formula & method & remark & result \\
\hline
Ru2Si on CdZnTe2(110) & r2SCAN meta-GGA & - & interfacial energy γ 1.36 J/m² \\
GaN covered by Zn$_{0.9}$Ge$_{0.1}$O$_{1.1}$ & r2SCAN with hybrid band edges & a learned potential made the glass; this method failed a lab check: barrier for electrons & conduction band offset (insulator relative to the semiconductor) -0.249 eV \\
MoSi$_{2}$/GaP (110) stack & r2SCAN with HSE06 band edges & this method failed a lab check: a barrier's change between two contacts on one III–V crystal; this method failed a lab check: a barrier's change between two nitrides or other such compounds on Si or Ge & φ$_{Bn}$ 1.13 eV; φ$_{Bp}$ 1.11 eV \\
HfMo$_{2}$/AlGaAs$_{2}$ (110) stack & r2SCAN with HSE06 band edges & this method failed its lab check & φ$_{Bn}$ 0.66 eV; φ$_{Bp}$ 1.07 eV \\
NbNi$_{3}$/AlGaN$_{2}$ (0001) stack & r2SCAN with HSE06 band edges & this method failed its lab check & φ$_{Bn}$ 1.82 eV; φ$_{Bp}$ 2.37 eV \\
ScRh/SiGe (001) stack & r2SCAN with HSE06 band edges & this method failed its lab check & φ$_{Bn}$ 0.44 eV; φ$_{Bp}$ 0.59 eV \\
ZrC/InGaAs$_{2}$ (001) stack & r2SCAN with HSE06 band edges & this method failed a lab check: a barrier's change between two contacts on one III–V crystal; this method failed a lab check: a barrier's change between two nitrides or other such compounds on Si or Ge & φ$_{Bn}$ -0.40 eV; φ$_{Bp}$ 0.92 eV \\
ZrSi2 on Si(001), with segregated Mo & r2SCAN meta-GGA & - & interfacial energy γ 0.95 J/m² \\